Task: estimate the GGA-PBEsol result for Co3Ir in Pm-3m (remark: doubtful).
Answer: near-Fermi-level density of states (DOS, window half-width ≈ 0.2 eV) 1.384 states/eV per atom and spin polarization ratio near the Fermi energy -32.59 %

Task: estimate the vdW-DF result for InSnAu2Co in P3m1.
Answer: near-Fermi-level density of states (DOS, window half-width ≈ 0.2 eV) 0.691 states/eV per atom, spin polarization ratio near the Fermi energy -48.77 % and largest on-site spin moment 0.889 Bohr magnetons